Calculated properties

| compound | symmetry | case | method | remark | quadrupole coupling constant CQ(²⁷Al) [MHz] | Voronoi spin population of the atom [electrons] |
|---|---|---|---|---|---|---|
| α-aluminum oxide | R3̄c | point defect Sb_Al, charge -3, spin 1/2, about C1 symmetry, nucleus: Al with 6 O at 1.82 to 1.99 Å, 4.65 Å from the atom with the most spin | PBEsol on HSE06 geometries | this charge is never the stable one | -4.00 | 0.009 |